AgBi<sub>2</sub>RuO<sub>6</sub> [R3, No. 146] by DFT-r2SCAN => hole effective mass m<sub>h</sub>* in the (001) plane 3.4 m_e, m<sub>h</sub>* (∥ c) 4.1 m_e
Tm2O3 [Ia-3] by DFT-r2SCAN => principal EFG component V<sub>zz</sub> at the O site 1.49 ×10²¹ V/m², η<sub>Q</sub>(O) 0.47, O quadrupolar coupling constant C<sub>Q</sub> (absolute value) 0.925 MHz, highest O NQR frequency 0.267 MHz
La<sub>2</sub>PdAu [P2<sub>1</sub>/m, No. 11] by DFT-r2SCAN (remark: metallic, and in good metals electrons carry most of the heat) => bulk-to-shear modulus ratio 5.76, v<sub>l</sub> 3.08 km/s, S-wave velocity V<sub>S</sub> 1.16 km/s, mean acoustic wave velocity 1.31 km/s, Debye temperature (Θ<sub>D</sub>) 131 K, minimal lattice thermal conductivity (k<sub>min</sub>) 0.34 W/(m·K)
PdPt<sub>4</sub>InGe [P4/mmm, No. 123] by DFT-r2SCAN => calculated electronic band gap 0.00 eV
tetragonal praseodymium ruthenium phosphide PrRu2P2 [I4/mmm] by DFT-r2SCAN => CIE L* 71, a* 0.00, b* coordinate in CIELAB colour space 0.00, C* (CIELAB color) 1
Rb<sub>3</sub>Tm<sub>2</sub>ScTe<sub>6</sub> [C2/m, No. 12] by r2SCAN+rVV10 => splitting of the top two valence bands 0.00 eV
ScIrPdZn [F-43m, No. 216] by DFT-r2SCAN => orbital-resolved DOS at E<sub>F</sub> for Sc 3d (eV⁻¹ per Sc atom) 0.27, orbital-resolved DOS at E<sub>F</sub> for Ir 5d (eV⁻¹ per Ir atom) 0.16, orbital-resolved DOS at E<sub>F</sub> for Pd 4d (eV⁻¹ per Pd atom) 0.16, orbital-resolved DOS at E<sub>F</sub> for Zn 3d (eV⁻¹ per Zn atom) 0.006
ScHf<sub>2</sub>Sn<sub>2</sub> [P4/mbm, No. 127] by DFT-r2SCAN => plasma frequency 2.60 eV, square root of the mean-square Fermi velocity 2.87 ×10⁵ m/s, ρ<sub>0λ</sub> product 22.3 ×10⁻¹⁶ Ω m², lowest free-carrier plasma energy 2.35 eV, maximum plasma energy ħω_p 3.04 eV, ρλ product along the best axis 16.2 ×10⁻¹⁶ Ω m²
MgNi<sub>4</sub>O<sub>8</sub> [R-3m, No. 166] by r2SCAN+U => second-order elastic constant C<sub>11</sub> 318 GPa, second-order elastic constant C<sub>12</sub> 82.5 GPa, second-order elastic constant C<sub>13</sub> 60.1 GPa, second-order elastic constant C<sub>33</sub> 166 GPa, second-order elastic constant C<sub>44</sub> 48.9 GPa, second-order elastic constant C<sub>14</sub> -2.8 GPa
Ba<sub>6</sub>As<sub>2</sub>NBr<sub>3</sub> [C2/m, No. 12] by r2SCAN+rVV10 => n-type DOS effective mass 1.1 m_e, effective density of states in the conduction band at room temperature 2.8e+19 cm⁻³, energy separation to the next conduction band 0.31 eV, hole effective mass 4.8 m_e, DOS effective mass m*<sub>DOS</sub> (holes) 6.5 m_e, 300 K effective density of valence-band states N<sub>V</sub> 4.2e+20 cm⁻³
ScNiAuIn [F-43m, No. 216] by DFT-r2SCAN => electronic density of states N(E<sub>F</sub>) with SO coupling 0.55 per eV per atom
Cr3P [I-4] by DFT-r2SCAN => second-order elastic constant C<sub>11</sub> 222 GPa, second-order elastic constant C<sub>12</sub> 63.6 GPa, second-order elastic constant C<sub>13</sub> 43.6 GPa, second-order elastic constant C<sub>33</sub> 238 GPa, second-order elastic constant C<sub>44</sub> 98.0 GPa, second-order elastic constant C<sub>66</sub> 98.4 GPa
Mohr's salt ((NH<sub>4</sub>)<sub>2</sub>Fe(SO<sub>4</sub>)<sub>2</sub>·6H<sub>2</sub>O) by r2SCAN+U+rVV10 => principal EFG component V<sub>zz</sub> at the S site -1.28 ×10²¹ V/m², η<sub>Q</sub>(S) 0.24, S quadrupolar coupling constant C<sub>Q</sub> (absolute value) 2.14 MHz, highest S NQR frequency 1.08 MHz
NaRuCl<sub>5</sub> [C2/c, No. 15] by r2SCAN+rVV10 => heat of formation -1.14 eV/atom
In<sub>2</sub>SnAs<sub>3</sub> [Imm2, No. 44] by r2SCAN+rVV10 => unscreened free-carrier plasma energy ħω_p 3.63 eV, smallest eigenvalue of the unscreened plasma frequency tensor 1.37 eV, ħω of the lowest plasmon 1.54 eV, interband transition threshold 0.53 eV, width of the transparent region above the plasmon frequency 0.00 eV, solar absorptance of an opaque sample 61 %
KRa<sub>4</sub>F<sub>10</sub> [I4/m, No. 87] by DFT-r2SCAN => average Bader charge of K 0.90 e, average Bader charge of Ra 1.77 e, average Bader charge of F -0.80 e
Ga27As26N [P1] by DFT-r2SCAN => average Bader charge of Ga 0.79 e, average Bader charge of As -0.77 e, average Bader charge of N -1.51 e
CuGa<sub>3</sub>As<sub>2</sub>Se<sub>2</sub> [P-4m2, No. 115] by DFT-HSE06 => calculated electronic band gap 0.97 eV
Mn2SnV3(PO4)6 [P1], 119Sn Mössbauer spectrum by DFT-r2SCAN => isomer shift (IS) at the Sn site relative to CaSnO<sub>3</sub> or SnO<sub>2</sub> -0.23 mm/s, quadrupole splitting ΔE<sub>Q</sub> of Sn 0.09 mm/s, principal EFG component V<sub>zz</sub> at the Sn site -1.07 ×10²¹ V/m², η<sub>Q</sub>(Sn) 0.61
Mg<sub>3</sub>PdAl<sub>3</sub>Si<sub>2</sub> [P-62m, No. 189] by DFT-r2SCAN => orbital-resolved DOS at E<sub>F</sub> for Pd 4d (eV⁻¹ per Pd atom) 0.036, orbital-resolved DOS at E<sub>F</sub> for Al 3p (eV⁻¹ per Al atom) 0.19, orbital-resolved DOS at E<sub>F</sub> for Si 3p (eV⁻¹ per Si atom) 0.33
Ti<sub>3</sub>Pd<sub>12</sub>Ag [P4/mmm, No. 123] by DFT-r2SCAN => plasma frequency 3.50 eV, square root of the mean-square Fermi velocity 4.04 ×10⁵ m/s, ρ<sub>0λ</sub> product 19.0 ×10⁻¹⁶ Ω m², lowest free-carrier plasma energy 2.38 eV, maximum plasma energy ħω_p 3.94 eV, ρλ product along the best axis 16.0 ×10⁻¹⁶ Ω m²
Sr<sub>2</sub>Ni<sub>4</sub>Ga<sub>3</sub>Ge [P-4m2, No. 115] by DFT-r2SCAN => number of electrons in occupied 3d states per Ni atom 8.9, E<sub>F</sub>-referenced center of mass of the occupied Ni 3d partial DOS -1.77 eV, number of electrons in occupied 4s states per Ga atom 1.4, E<sub>F</sub>-referenced center of mass of the occupied Ga 4s partial DOS -6.49 eV, number of electrons in occupied 4p states per Ga atom 2.5, E<sub>F</sub>-referenced center of mass of the occupied Ga 4p partial DOS -2.57 eV
PdIn<sub>2</sub> [I4/mcm, No. 140] by DFT-r2SCAN => unscreened free-carrier plasma energy ħω_p 6.65 eV, smallest eigenvalue of the unscreened plasma frequency tensor 5.82 eV, ħω of the lowest plasmon 12.26 eV, −ε<sub>1</sub>/ε<sub>2</sub> at 633 nm 1.2, solar absorptance of an opaque sample 26 %, visible light transmittance of a 10 nm film 32 %
BaMnP<sub>2</sub>O<sub>7</sub> [P-1, No. 2] by r2SCAN+U => incompressibility 60 GPa